Task: estimate the HSE06 result for Nb on Hf's site in a stack of amorphous HfO2 between TiN(001) electrodes (2.1 Å from the electrode's outer plane at interface 1, at a site bonded to 1 N + 5 O, 8.6×10¹³ per cm²) (remark: one site in one model; only its sign was checked against measurements).
Answer: ΔΦe, positive for increasing effective work function 0.13 eV